(11-20) Al$_3$AgNi$_2$ surface (#156), 6.9 Å slab
functional: DFT (LDA)
electron work function: 4.42 eV

AlInCl$_6$, nanosheet
functional: DFT-PBEsol
electron affinity (EA): 4.00 eV

V$_2$W$_2$S$_7$Se (#8), $\mathrm{Vac_{W}}^{0}$ (next to 5 S and 1 Se), 24-atom cell, μ$_i$ = μ$_i$(pure element)
functional: PET-OMat-S (machine-learned potential)
remark: doubtful: it includes the strain energy of another functional's geometry
E$_f$: 5.93 eV

Mn4AlSnC2 (P-6m2)
functional: DFT-r2SCAN
remark: not the ground state; doubtful
K$_0$: 104 GPa

SiGe (P1), neutral Ge vacancy (site 2 of 7), 28-atom cell, Ge-rich
functional: r2SCAN+rVV10
remark: doubtful: it includes the strain energy of another functional's geometry
E$_f$: 3.38 eV

SnAgFrCl$_5$F (#1)
functional: HISS
volume: 32.3 Å³/atom

(100) TiZr$_5$C$_6$ surface (#12), 20.8 Å slab
functional: HISS
calculated electronic band gap: 0.00 eV

Ca$_3$PClIBr (#47)
functional: DFT-PBEsol
hole conductivity effective mass (directional harmonic mean): 0.343 mₑ
polycrystalline shear modulus in the Voigt-Reuss-Hill approximation: 24.53 GPa
VRH-averaged elastic modulus E: 60.73 GPa
highest zone-center phonon frequency of the computed cell: 265.3 cm-1
polycrystalline Poisson's ratio ν (Hill average): 0.238
speed of sound (longitudinal, polycrystalline): 4.687 km/s